Calculated properties

Compound & Space group & Case & Method & Remark & Mean outward shift of the defect site's first shell of neighbours [Å] & Largest shift of a host atom [Å] \\
\hline
MnSnIn4S8 & R3m & neutral S vacancy (next to 4 In), 28-atom cell & PBEsol & not the ground state & -0.177 & 0.960 \\
Y4BiTe3 & I4/mmm & neutral Bi-on-Te antisite (site 1 of 2), 40-atom cell & r2SCAN & - & -0.001 & 0.007 \\
rhombohedral NbBa$_3$NaO$_6$ & #167 & neutral vacant niobium site, 44-atom cell & r2SCAN & - & 0.258 & 0.275 \\
SnSi3 & P3m1 & neutral Sn vacancy (site 2 of 2), 32-atom cell & r2SCAN & doubtful: a label or description may not fit the structure that was computed & -0.827 & 2.889 \\
VTe4 & Cccm & neutral Te vacancy, 30-atom cell & r2SCAN & - & -0.140 & 0.848 \\
orthorhombic MoZrSi$_4$C$_6$ & #25 & neutral vacant zirconium site, 48-atom cell & r2SCAN & - & 0.050 & 0.578 \\
orthorhombic Bi$_3$Ba$_5$O & #69 & neutral vacant barium site (12-fold site), 36-atom cell & r2SCAN & - & 0.520 & 0.521 \\
trigonal Zn$_2$HgS$_2$Se & #156 & neutral zinc antisite on the mercury site (next to 1 S and 3 Se), 36-atom cell & r2SCAN & - & -0.180 & 0.305 \\
beta-SnLi & #141 & neutral vacant tin site (site 2 of 2), 24-atom cell & r2SCAN & - & -0.019 & 0.145 \\
rhombohedral AgAuPt$_2$Sc$_4$ & #166 & neutral platinum antisite on the gold site, 32-atom cell & r2SCAN & - & -0.038 & 0.040 \\
monoclinic Pb$_7$SSe$_4$Te$_2$ & #12 & neutral vacant selenium site (site 1 of 2), 42-atom cell & r2SCAN & - & -0.142 & 0.404 \\
monoclinic Ti$_4$Pb$_2$O$_9$F$_2$ & #12 & neutral vacant fluorine site, 34-atom cell & r2SCAN & - & 0.162 & 0.346 \\
Ba2CdH6 & I4/mmm & neutral Cd-on-Ba antisite, 36-atom cell & PBEsol & - & -0.159 & 0.201 \\
monoclinic CuMg$_3$Sr & #11 & neutral vacant copper site, 60-atom cell & r2SCAN & - & 0.038 & 0.130 \\
tetragonal PdRhTi$_4$ & #123 & neutral rhodium antisite on the titanium site (next to 4 Pd, 1 Rh and 9 Ti), 54-atom cell & r2SCAN & - & 0.005 & 0.054 \\
tetragonal Al$_2$PdPtCa & #129 & neutral vacant calcium site, 40-atom cell & r2SCAN & - & -0.020 & 0.080 \\
tetragonal Ga$_2$Cu$_2$Y & #139 & neutral vacant copper site, 25-atom cell & r2SCAN & - & -0.316 & 0.352 \\
RuPtNi2Al2 & P4mm & neutral Ru vacancy, 24-atom cell & r2SCAN & - & -0.048 & 0.093 \\
monoclinic Ta$_2$Zr$_3$HfN$_6$ & #8 & neutral vacant zirconium site (site 1 of 3), 36-atom cell & r2SCAN & - & 0.064 & 0.085 \\
orthorhombic Al$_2$CuIr & #67 & neutral vacant aluminum site (14-fold site), 32-atom cell & r2SCAN & - & -0.028 & 0.086 \\
orthorhombic Ni$_{12}$Co$_5$Fe & #65 & neutral vacant cobalt site (site 3 of 3), 36-atom cell & PBEsol & - & -0.025 & 0.077 \\
orthorhombic AlGa$_3$Sb$_4$ & #20 & neutral vacant gallium site (site 1 of 2), 32-atom cell & r2SCAN & - & -0.240 & 0.269 \\
rhombohedral Sn$_2$Se$_3$ & #166 & neutral vacant tin site, 35-atom cell & r²SCAN+D3(BJ) & - & 0.011 & 0.123 \\
rhombohedral Hg$_2$Cd$_3$SeTe$_4$ & #160 & neutral vacant cadmium site (next to 4 Te), 40-atom cell & r2SCAN & - & -0.264 & 0.381 \\